DFT results

* orthorhombic CaSn<sub>2</sub>O<sub>3</sub> (#62): r2SCAN+rVV10 B<sub>0</sub> 32 GPa
* tetragonal ZnAl<sub>2</sub>GeN<sub>4</sub> (#121): first-order quasi-harmonic phonons in HSE06 (with r2SCAN's k-mesh correction) quasi-harmonic atomic volume at 300 K (HSE06) 10.94 Å^3/atom, fraction of the positive contribution to thermal expansion canceled by modes with negative Grüneisen parameters at 300 K (HSE06) 2 %
* Ba2Cu2S3 (C2/m), interstitial Li: r2SCAN+rVV10, against HSE06's band edges depth of the donor charge transition level from the CBM 0.28 eV, acceptor energy level E<sub>A</sub> measured from the top of the valence band 1.23 eV, ionization energy of the deepest defect level, measured from the nearer band edge 0.28 eV
* Y3CoO6 (Cmc21): HSE06 theoretical band gap E<sub>g</sub> 3.31 eV